| compound | symmetry | theory | result |
|---|---|---|---|
| trigonal LaCoIrO₆ | #149 | r2SCAN+U | splitting between the top valence band and the next same-spin band 0.00 eV |
| hexagonal YbFe₆Ge₆ | #191 | r²SCAN | number of electrons in occupied 5d states per Yb atom 2.6; band center ε_5d − E_F of occupied Yb states -4.52 eV; number of electrons in occupied 4f states per Yb atom 13.6; band center ε_4f − E_F of occupied Yb states -0.43 eV; number of electrons in occupied 3d states per Fe atom 6.8; band center ε_3d − E_F of occupied Fe states -2.86 eV |
| Ca4ScGa5 | P4/mmm | r²SCAN | interband contribution to ε_2 at 0.5 eV 64; interband contribution to ε_2 at 0.75 eV 39; interband contribution to ε_2 at 1 eV 20; interband contribution to ε_2 at 1.25 eV 19; interband contribution to ε_2 at 1.5 eV 20; interband contribution to ε_2 at 2 eV 16 |
| rhombohedral PdPt₃S₈ | #166 | r2SCAN+rVV10 | energy above the convex hull 34 meV atom⁻¹; cohesive energy 4.34 eV per atom; ρ_calc 6.64 g/cm3; SOC-corrected formation energy -0.388 eV per atom |
| Cs2LiNiBr6 | P-3m1 | r2SCAN+U+rVV10 | magnetization M 0.10 μB per atom |
| TiRh2Zn | P4/mmm | r²SCAN | worst-axis resistivity scaling figure of merit ρ_0 × λ 50.0 ×10⁻¹⁶ Ω m² |
| K2AcBiTe4 | P2/m | r2SCAN+rVV10 shifted to the HSE06 gap | long-wavelength refractive index 2.78; electronic part of the relative permittivity (ε_el) 7.73; 589 nm refractive index 3.31; Δn (long-wavelength limit) 0.273; refractive-index anisotropy at 589 nm 0.617; threshold energy for direct absorption of 1 per micrometer 2.32 eV |
| orthorhombic YbAl₃AmO₇ | #35 | r²SCAN | average atomic basin volume of ytterbium from Bader analysis 14.2 Å^3; average atomic basin volume of aluminum from Bader analysis 3.5 Å^3; average atomic basin volume of americium from Bader analysis 19.4 Å^3; average atomic basin volume of oxygen from Bader analysis 15.8 Å^3 |
| tetragonal Ba₂Ga₇Si | #115 | r²SCAN | number of electrons in occupied 5p states per Ba atom 5.9; band center ε_5p − E_F of occupied Ba states -13.81 eV; number of electrons in occupied 4s states per Ga atom 1.1; band center ε_4s − E_F of occupied Ga states -6.51 eV; number of electrons in occupied 4p states per Ga atom 2.3; band center ε_4p − E_F of occupied Ga states -3.42 eV |
| monoclinic LaZrF₇ | #4 | HSE | calculated min. direct gap 8.61 eV; calculated SOC-corrected band gap 8.57 eV |
| rhombohedral BaPdAg₂Ga₄ | #166 | r²SCAN | magnitude of e²qQ/h at the Pd site 28.9 MHz; highest Pd NQR frequency 8.66 MHz; V_zz at the Ag nucleus 0.95 ×10²¹ V/m²; η_Q(Ag) 0.00 |
| tetragonal Sc₅TiAu₄ | #123 | r²SCAN | average QTAIM charge of Sc 1.53 e; average QTAIM charge of Ti -0.79 e; average QTAIM charge of Au -1.72 e |
| hexagonal MgAuZn | #189 | r²SCAN | bulk modulus K 90 GPa |
| tetragonal FeRh₄In₃ | #123 | r²SCAN | average atomic basin volume of iron from Bader analysis 10.5 Å^3; average atomic basin volume of rhodium from Bader analysis 17.6 Å^3; average atomic basin volume of indium from Bader analysis 14.9 Å^3 |
| trigonal Na₃LuBr₆ | #163 | r2SCAN+rVV10 | calculated band gap 5.28 eV |
| hexagonal YNb₆Sn₆ | #191 | r²SCAN | unscreened Drude ħω_p 2.30 eV; minimum Drude plasma frequency over polarization directions 2.01 eV; lowest plasmon energy 17.12 eV; solar absorptance at zero transmittance 45 %; luminous transmittance T_lum for a 10 nm thin film 26 %; hyperbolic window width 0.00 eV |
| triclinic C₁₂H₁₂BiCl₃N₂ | #2 | r2SCAN+rVV10 shifted to the HSE06 gap | threshold energy for direct absorption of 1 per micrometer 4.47 eV; calculated energy difference ΔE (absorption onset minus band gap) 0.17 eV; threshold energy for direct absorption of 10 per micrometer 5.17 eV; α at 589 nm (direct transitions only) 0.00 per μm; ideal solar conversion efficiency of a 0.5 micron thick PV cell without phonon-assisted absorption 0.0 % |
| monoclinic Ba₃CuTi₂O₈ | #12 | r²SCAN | splitting between the top valence band and the next same-spin band 0.65 eV; energy separation between the spin-up and spin-down valence-band maxima 0.52 eV |
| monoclinic cesium oxalate | #14 | r²SCAN | rate of change of the band gap with pressure -31.1 meV/GPa; calculated hydrostatic deformation potential of the gap (dE_g/dlnV) 0.73 eV; calculated volume deformation potential of the minimum direct band gap 0.58 eV; bulk modulus 23.5 GPa |
| Ce3Ir2Cu2Si4 | Immm | r²SCAN | magnetization M 0.00 μB per atom |
| monoclinic PtAu₂Sn₂Ge₂ | #12 | r²SCAN | R(450 nm) 62 %; R(550 nm) 65 %; R(633 nm) 69 %; R(650 nm) 69 % |
| orthorhombic Sc₅CSe₂ | #55 | r²SCAN | magnetization M 0.00 μB per atom |
| Co(VO)2(PO4)2 | P21/c | r2SCAN+U | rate of change of the band gap with pressure -21.4 meV/GPa; calculated hydrostatic deformation potential of the gap (dE_g/dlnV) 2.17 eV; calculated volume deformation potential of the minimum direct band gap 2.11 eV; fractional change in magnetic moment per fractional change in volume 0.10; bulk modulus 101 GPa |
| trigonal Ta₃Se₄S₂ | #156 | r2SCAN+rVV10 | number of electrons in occupied 5d states per Ta atom 3.8; number of electrons in occupied 4p states per Se atom 4.3; band center ε_4p − E_F of occupied Se states -3.12 eV; number of electrons in occupied 3p states per S atom 4.4; band center ε_3p − E_F of occupied S states -3.43 eV |